Computed values

1. Pd2Pt2Cu5Au11 in C2/m: DFT-r2SCAN formation energy -0.1 eV/atom
2. Ta2Te2O11 in C2/c: DFT-r2SCAN shear modulus of elasticity 98 GPa, modulus of elasticity 232 GPa
3. YCuO3 in C2/m, non-spin-polarized: DFT-r2SCAN density 5.45 g cm⁻³, E_coh 5.60 eV/atom
4. Ti3CdTlB4 in P3m1: DFT-r2SCAN atomic volume 13 A^3/atom
5. CeThO4 in R-3m: DFT-r2SCAN formation energy -3.9 eV/atom
6. Na2La2Th5 in P-3m1, face: (0 0 1): r2SCAN+rVV10 area-averaged γ of the equilibrium crystal shape (ECS) 0.58 J m⁻², largest {hkl} Wulff area fraction 60 %, flatness of the equilibrium crystal shape 3.13, equilibrium crystal shape (ECS) elongation 1, equilibrium crystal shape (ECS) sphericity Ψ 0.73, nanoparticle formation energy (size 5 nm) 0.226 eV/atom
7. Zn2Fe3RhO8 in Cm: r2SCAN+U formation energy -1.6 eV/atom
8. Na2BiCu4O8 in P2/c: DFT-r2SCAN (remark: the magnetic order is undecided) net magnetization 0.1 Bohr magnetons per atom